Calculated properties

1. surface reaction MoF2_ads → MoF_ads + F_ads on single-crystal Mo(111): optB88-vdW//rev-vdW-DF2 (remark: this method puts whole depositions too far uphill) surface reaction energy ΔE, each adsorbate in its own cell 0.10 eV
2. reaction MoH(NH2)Cp2* → Mo(NH2)Cp2* + H* on Mo/N-terminated β-Mo2N(001): RPBE//rev-vdW-DF2 (remark: this method puts whole depositions too far uphill) surface reaction energy ΔE, each adsorbate in its own cell 0.08 eV
3. ALD surface step Al(N(CH3)2)Cl2* → AlCl2* + N(CH3)2* on the Al/Ni-terminated NiAl(110) slab: RPBE//rev-vdW-DF2 (remark: this method puts whole depositions too far uphill) surface reaction energy ΔE, each adsorbate in its own cell 0.75 eV
4. surface decomposition of CH2CC* to CHCC* + H* on the Si termination of tetragonal-phase MoSi2(112): optB88-vdW//rev-vdW-DF2 (remark: not checked against measurements) surface reaction energy ΔE, each adsorbate in its own cell -0.43 eV
5. bare WC(0001), ending in W, reaction MoOCl4 → MoOCl3* + Cl*, 0.88 nm² cell: RPBE//r²SCAN+rVV10 (remark: not checked against measurements) energy change of reaction from isolated reactants to adsorbed products -3.85 eV
6. the reaction CpH* → (Cp)* + H* on Al-terminated Al3Ta(110): rev-vdW-DF2 (remark: not checked against measurements) surface reaction energy ΔE, each adsorbate in its own cell -0.12 eV
7. amorphous SiO2, reaction Si-O + NH3 → Si-NH2 + H-O of one molecule with one Si-O bond, at one 1.63 Å bond picked for a low transition state, with the attacked Si bonded to 4 O, and the leaving O to 2 Si at an angle of 143° to the bond: r²SCAN on r²SCAN+rVV10 geometries (remark: the same calculation in r2SCAN+rVV10 missed its lab check on reaction energies; a learned potential made the glass) E(product) − E(empty glass) − E(free molecule) -0.15 eV
8. reaction Ru(C6H6)(chd)* + O* → Ru(C6H6)* + cyclo[CH(O)CH2CH2CHCHCH]* on Ru(0001), chd: 1,3-cyclohexadiene: r²SCAN+rVV10//rev-vdW-DF2 (remark: this method puts whole depositions too far uphill) surface reaction energy ΔE, each adsorbate in its own cell -1.48 eV
9. surface reaction CH3CHC* → CH2CHC* + H* on the Ni-terminated δ-Ni2Si(100) surface (axes b < a < c): RPBE//rev-vdW-DF2 (remark: not checked against measurements) surface reaction energy ΔE, each adsorbate in its own cell 0.41 eV
10. clean W(110), reaction AlCl3 → AlCl2* + Cl* at a full inhibitor layer of butanethiol (bound by BuSH → C4H9* + S* + ½ H2; 2.7 per nm²), 1.48 nm² cell: r²SCAN+rVV10 (remark: not checked against measurements; the inhibitors move aside, over an unknown barrier) energy change of reaction from isolated reactants to adsorbed products -1.81 eV
11. amorphous Al2O3 with 7.2 OH per 100 Å² of surface, reaction O-H* + WCl5 → O-WCl4* + HCl at a full inhibitor layer of (dimethylamino)trimethylsilane (bound by SiMe3(NMe2) + H* → SiC3H9* + C2H7N; 2.7 per nm²), less one molecule per cell,, 1.11 nm² cell: optB88-vdW//r²SCAN+rVV10 (remark: not checked against measurements; one patch of a glass that a learned potential made; the slab has a lower form) energy change of reaction from isolated reactants to adsorbed products -2.11 eV, reaction energy from the separated reactants to the separated products -1.59 eV
12. AlN(0001), with NH2 on three in four of the top Al atoms and NH3 on the rest, reaction N-H* + Mo(NtBu)2(NMe2)2 → N-Mo(NtBu)(NHtBu)(NMe2)2* (Mo(NtBu)2(NMe2)2 = bis(tert-butylimido)bis(dimethylamido)molybdenum), 1.00 nm² cell: ωB97M-V//r²SCAN+rVV10 (remark: not checked against measurements; the polar slab has an unscreened field) reaction energy before product desorption, relative to the separated reactants, with the surface annealed 0.65 eV
13. dissociation step *CHC → *CH + *C on the (110) facet of CoSi2 terminated by both Co and Si: rev-vdW-DF2 (remark: not checked against measurements) surface reaction energy ΔE, each adsorbate in its own cell 0.16 eV
14. otherwise adsorbate-free GaN(11-20) surface, reaction NH2* → NH* + H* (decomposition of an adsorbed fragment; the group's H moves to a surface N atom that is three or more bonds from its site, and its N atom bonds to a surface Ga atom that is two bonds from its site) at two bonded surface atoms (Ga-NH2 and N-H), 1.14 nm² cell: HSE06-D3(BJ)//r²SCAN+rVV10 (remark: not checked against measurements) net energy change on reaction, ΔE 1.71 eV, ΔE_rxn, product at the best site found 1.56 eV
15. reaction CH2NC* + O* → CHNC* + OH* on the Ni(111) surface: RPBE//rev-vdW-DF2 (remark: not checked against measurements) surface reaction energy ΔE, each adsorbate in its own cell 0.80 eV
16. loss of one Cl atom from adsorbed CH3Cl to the surface, forming CH3* and Cl*, on Si-terminated TiSi2 (C54) (111): optB88-vdW//rev-vdW-DF2 (remark: not checked against measurements) surface reaction energy ΔE, each adsorbate in its own cell -1.24 eV
17. bare amorphous InGaZnO4, etch step COF2(g) → COF (on 1 Ga and 1 O) + F (on 2 Zn) (COF2 breaking its C-F bond), 1.16 nm² cell: r²SCAN+rVV10 (remark: not checked against measurements; one patch of a glass that a learned potential made) ΔE (separated reactants → product) -1.94 eV
18. surface reaction CH3C_ads → CH3_ads + C_ads at the Si-terminated (10-12) surface of NbSi2: optB88-vdW//rev-vdW-DF2 (remark: not checked against measurements) surface reaction energy ΔE, each adsorbate in its own cell 0.35 eV
19. reaction Ti(N(CH3)2)Cl* → Ti(N(CH3)2)* + Cl* on Al-terminated γ-TiAl(110): RPBE//rev-vdW-DF2 (remark: this method puts whole depositions too far uphill; may include the slab's own magnetism) surface reaction energy ΔE, each adsorbate in its own cell 1.00 eV
20. clean TiN (100) facet, reaction [CH3O]* + Ru(tmm)(CO)3 → [CH3O]Ru(tmm)(CO)2* + CO (Ru(tmm)(CO)3 = tricarbonyl(trimethylenemethane)ruthenium) at a full inhibitor layer of trimethoxy(propyl)silane (bound by Si(nPr)(OMe)3 → SiC5H13O2* + CH3O*; 1.7 per nm²), less one molecule per cell,, 1.78 nm² cell: optB88-vdW//r²SCAN+rVV10 (remark: not checked against measurements) energy change of reaction from isolated reactants to adsorbed products 0.01 eV, reaction energy from the separated reactants to the separated products 0.33 eV
21. reaction Ir(EtCp)(cod)* + H* → Ir(cod)* + EtCpH* on Si-terminated IrSi(011) (axes b < a < c), EtCpH: 1-ethylcyclopentadiene, cod: 1,5-cyclooctadiene: optB88-vdW//rev-vdW-DF2 (remark: this method puts whole depositions too far uphill) surface reaction energy ΔE, each adsorbate in its own cell -2.26 eV
22. amorphous HfO2 with 6.7 OH per nm², reaction O-H* + HfCp(NMe2)3 → O-Hf(C5H5)(NMe2)2* + HNMe2 (HfCp(NMe2)3 = (cyclopentadienyl)tris(dimethylamido)hafnium) at a full inhibitor layer of acetic acid (bound by AcOH + OH* → C2H3O2* + H2O; 6.7 per nm²), less one molecule per cell,, 1.19 nm² cell: HSE06-D3(BJ)//r²SCAN+rVV10 (remark: not checked against measurements; a surface atom is drawn up, over an unknown barrier; one patch of a glass that a learned potential made; other bonds change too) energy change of reaction from isolated reactants to adsorbed products -0.80 eV
23. amorphous Si3N4 with 4.3×10¹⁴ cm⁻² NH2 and 4.3×10¹⁴ cm⁻² NH, reaction [CHO2]* + MoO2Cl2 → Cl* + [CHO2]MoO2Cl at a full inhibitor layer of HCOOH (bound by HCOOH + NH2* → CHO2* + NH3; 4.3 per nm²), less one molecule per cell,, 1.16 nm² cell: rev-vdW-DF2//r²SCAN+rVV10 (remark: not checked against measurements; its edge-sharing tetrahedra may be unusually reactive; one patch of a glass that a learned potential made; the separated products may be too high; the slab has a lower form) reaction energy from the separated reactants to the separated products 0.54 eV
24. amorphous Si2N2O surface model with NH2, OH and NH groups at respective areal densities of 1.7, 3.4 and 3.4 nm⁻², reaction O-H* + PH3 → O-PH2* + H2, 1.18 nm² cell: HSE06-D3(BJ)//r²SCAN+rVV10 (remark: not checked against measurements; its edge-sharing tetrahedra may be unusually reactive; one patch of a glass that a learned potential made; the slab has a lower form) reaction energy from the separated reactants to the separated products 0.15 eV
25. amorphous silicon oxycarbide with 9% C and no H (modelled as Si42C10O64), reaction Si-O + H2 → Si-H + H-O of one molecule with one Si-O bond, mean over 3 typical bonds: r²SCAN on r²SCAN+rVV10 geometries (remark: the same calculation in r2SCAN+rVV10 missed its lab check on reaction energies; the glass is a bond-switching model; at some sites the attacked bond doesn't fully break) E(product) − E(empty glass) − E(free molecule) 1.68 eV
26. Ir–acac bond cleavage on Ir(211) (Ir(acac)(CO)* → Ir(CO)* + acac*), acac: acetylacetonate: RPBE//rev-vdW-DF2 (remark: this method puts whole depositions too far uphill) surface reaction energy ΔE, each adsorbate in its own cell -0.73 eV
27. otherwise bare Si(001)-(2×1), reaction SiHCl* → SiCl* + H* (decomposition of an adsorbed fragment; the group's H moves to a surface Si atom that is bonded to its site) bridging neighbouring atoms of two dimers in one row (Si and Si), 2.36 nm² cell: HSE06-D3(BJ)//r²SCAN+rVV10 (remark: not checked against measurements; a state with two lone dangling bonds may have a lower, spin-polarized form; its electronic state is in doubt) net energy change on reaction, ΔE -0.02 eV
28. reaction Pt(acac)* → Pt* + acac* on Pt(111), acac: acetylacetonate: RPBE//rev-vdW-DF2 (remark: this method puts whole depositions too far uphill) surface reaction energy ΔE, each adsorbate in its own cell 1.42 eV
29. scission of surface-bound CH2C(O)CHNCHO into surface-bound OCHNCHCO and CH2 on Cu(111): rev-vdW-DF2 (remark: not checked against measurements) surface reaction energy ΔE, each adsorbate in its own cell 1.41 eV
30. splitting of surface-bound Al(CH3CH(CH2)CH3)2(Me-amd) into the adsorbates Al(CH3CH(CH2)CH3)2 and Me-amd on RhAl(110) terminated by a mixed Al–Rh layer, Me-amd: N,N'-dimethylacetamidinate: RPBE//rev-vdW-DF2 (remark: this method puts whole depositions too far uphill) surface reaction energy ΔE, each adsorbate in its own cell -0.52 eV
31. clean silicon (001) surface with a 2×1 reconstruction, reaction Ga (adatom) + Si (top layer) → Ga (top layer) + Si (adatom) (an adatom's exchange into the top layer), 2.36 nm² cell: rev-vdW-DF2//r²SCAN+rVV10 (remark: not checked against measurements; a bare dimer is flat rather than buckled in some state) net energy change on reaction, ΔE 0.68 eV, ΔE_rxn, product at the best site found 0.25 eV
32. SiHCl3_ads → SiHCl2_ads + Cl_ads on silicon-terminated Mo5Si3(110): r²SCAN+rVV10//rev-vdW-DF2 (remark: not checked against measurements) surface reaction energy ΔE, each adsorbate in its own cell -2.05 eV